Simulation summary

At the GGA-PBEsol level, a neutral Zn antisite on the Mg site (Zn_Mg) (next to 3 Ir, 1 Mg and 12 Zn) in trigonal Mg₃IrZn₈ (space group P3m1) (36-atom cell) shows a D(E) averaged from about 0.4 eV below to about 0.4 eV above EF of 0.262 states/eV per atom. At the SevenNet-0 (machine-learned potential) level, B incorporated on the Si sublattice (B_Si) (site 1 of 2) in tetragonal MoSi₇C₈ (space group I4̄m2) (1 in 14) shows a ΔE_sub of 1.55 eV. At the r²SCAN level, Hg incorporated on the Al sublattice (Hg_Al) in tetragonal AgCd₂AlS₄ (space group I4̄2m) (1 in 4) shows a ΔE_sub of 4.02 eV. According to GGA-PBEsol, the (110) surface of Ru (space group Fm-3m) (16.0 Å film) has a work function Φ of 4.47 eV. Measurements on Ru (P63/mmc) find a work function of 4.52 eV (mean of literature values, surface cleanliness less certain). According to HSE03, the (1 0 0) facet of monoclinic Ba₂CdB₂O₆ (space group C2/m) (12.7 Å film) has a calculated lowest direct bandgap of 3.841 eV. According to GGA-PBEsol, orthorhombic SrCaScAg₄Ge₃ (space group I2₁2₁2₁) has a D(E) averaged from about 0.4 eV below to about 0.4 eV above EF of 0.450 states/eV per atom and an enthalpy of mixing ΔH_mix from the P4̄m2 end members Ca₂ScAg₄Ge₃ and Sr₂ScAg₄Ge₃ of 2.486 meV per atom. At the HSE06 level, the (112̄0) facet of hexagonal ZrAuGa (space group P6̄m2) (6.5 Å film) shows a D(E) averaged from about 0.2 eV below to about 0.2 eV above EF of 0.525 states/eV per atom. According to HSE06, tetragonal Ir₂Co (space group I4/mmm) has a magnetic moment per atom of 0.56 μB per atom. According to HSE06, orthorhombic NiMoO₄ (space group Cmcm) has a unit-cell parameter a of 5.677 Å, a cell parameter along the b axis of 8.617 Å, a c lattice constant of 6.299 Å, a ρ_calc of 4.713 g/cm³, a mean nearest-neighbour distance of 1.797 Å and a closest atom–atom distance of 1.719 Å. According to r²SCAN, the (1 1 0) facet of cubic TiIrCoSi (space group F4̄3m) (10.4 Å film) (remark: not the ground state) has a work function Φ of 4.51 eV. According to r²SCAN, a neutral Pt interstitial in MgPt2Ga (space group P63/mmc) (32-atom cell) has a D(E) averaged from about 0.4 eV below to about 0.4 eV above EF of 0.342 states/eV per atom. At the r²SCAN level, a neutral missing Pt atom (v_Pt) (site 2 of 2) in tetragonal Pt₄AgZn₅ (space group P4/mmm) (40-atom cell) shows a mean radial shift ⟨Δr⟩ of the defect's first neighbours (negative if inward) of -0.032 Å and a largest host-atom relaxation distance of 0.095 Å.